Computed values

Q: What does r²SCAN give for a C-for-O substitution (CO) in monoclinic hafnium oxide (3-fold O site, q = +4, relaxed to an off-site C_i–V_O-like geometry)?
A: The distance from C to Hf (the nearest Hf among the neighbors of C and of its starting site) is 2.51 Å, the stretching force constant between C and Hf (the nearest Hf among the neighbors of C and of its starting site) is 2.9 eV/Å², the distance from C to Hf (the 2nd nearest Hf among the neighbors of C and of its starting site) is 2.52 Å, the stretching force constant between C and Hf (the 2nd nearest Hf among the neighbors of C and of its starting site) is 3.6 eV/Å², the distance from C to Hf (the 3rd nearest Hf among the neighbors of C and of its starting site) is 2.65 Å and the stretching force constant between C and Hf (the 3rd nearest Hf among the neighbors of C and of its starting site) is 3.4 eV/Å².